Within HSE06, CoPt2Pd (P4/mmm) is found to have a density of states within about 0.2 eV of the Fermi energy of 0.414 states/eV per atom, a spin polarization near EF of -9.80 %, a shear modulus (VRH average) of 75.33 GPa, a polycrystalline Young's modulus (Hill) of 201.2 GPa, an elastic stiffness constant C11 of 359.3 GPa and an elastic stiffness constant C12 of 92.22 GPa.
Within optB88-vdW, Pd2GaAl2 (P-3m1) is found to have a density of states within about 0.2 eV of the Fermi energy of 0.251 states/eV per atom.
LaLiAuAg (R3m) (lattice parameters set to LaPdAuAg values) was studied in LDA, where its density of states within about 0.2 eV of the Fermi energy equals 0.905 states/eV per atom and its avg. Fermi velocity vF equals 2.544 10⁵ m/s.
Sr2Cd4AlInSi2 (C2) (under 0.5 GPa pressure) was studied in r²SCAN, where its density of states within about 0.2 eV of the Fermi energy equals 0.213 states/eV per atom.